Calculated properties

| formula | space group | system | method | remark | formation energy from the elements [eV/atom] | measured |
|---|---|---|---|---|---|---|
| Ca2SrZr3O9 | P4/mmm | - | SevenNet-l3i5 (machine-learned potential) | - | -3.1 | - |
| hexagonal cobalt monosilicide | P6₃/mmc | input structure: wurtzite (B4) | MACE-MPA-0 (machine-learned potential) | - | 0.1 | CoSi (FeSi type, P213): formation enthalpy = -24 kcal/mol, or -0.52 eV/atom |
| cubic TaFeLaKO₆ | F4̄3m | - | GGA-PBE | doubtful | -2.4 | - |
| rhombohedral AlIn₄P₂Sb₃ | R3m | - | PET-OMAD-S+D3(BJ) (machine-learned potential) | - | 0.0 | - |
| monoclinic SnGe₃Te₄ | C2/m | - | GGA-PBEsol | - | -0.1 | - |
| monoclinic Re₂W₂S₇Se | Pm | - | r2SCAN+D3(BJ) | - | -0.7 | - |
| rhombohedral AlHfCSi | R3m | - | PET-OMat-S (machine-learned potential) | - | -0.3 | - |
| SrCaPt10 | P6/mmm | - | r2SCAN meta-GGA | - | -0.6 | - |
| monoclinic H₂CdGeO₄ | Pm | - | GGA-PBE | doubtful: it includes the strain energy of another functional's geometry | -1.2 | - |
| hexagonal manganese monoselenide | P6₃/mmc | - | GGA-PBEsol | doubtful | -0.4 | MnSe (Fm-3m): formation enthalpy = -154.9 kJ/mol |
| rhombohedral Mo₂PSe₂ | R3̄m | - | PBE+D3(BJ) | - | -0.3 | - |
| tetragonal Rb₂Cs₃Cl₅ | P4/mmm | - | GGA-PBE | - | -2.0 | - |
| tetragonal NiPtFe₂ | I4/mmm | - | MACE-MPA-0 (machine-learned potential) | - | -0.2 | - |
| cubic Li₄Pt | Im3̄m | - | GGA-PBEsol | - | -0.2 | - |
| orthorhombic Co₂Ti₃Ge₂Si | Cmcm | - | GGA-PBE | - | -0.6 | - |
| ScBiFe2O6 | R3 | spins ferromagnetic | GGA-PBE | - | -1.7 | - |